Computed values

At the r2SCAN level, an O atom (neighbours In at 2.15 Å (which has 6 O), In at 2.18 Å (5 O), In at 2.21 Å (5 O), In at 2.26 Å (5 O), Zn at 2.47 Å (4 O); 2.55 Å from the defect) at interstitial H (charge -1; as H on metal; nearest metals Zn at 1.7 Å, In at 1.9 Å, Zn at 2.9 Å, In at 2.9 Å and In at 3.4 Å) in reduced-density amorphous InGaZnO4 (ρ = 5.53 g cm⁻³) (remark: such values missed their lab check; a learned potential made the glass; usually not the lowest form at this charge) shows a ¹⁷O quadrupolar coupling constant C_Q of -0.56 MHz and an electric field gradient asymmetry parameter of 0.42.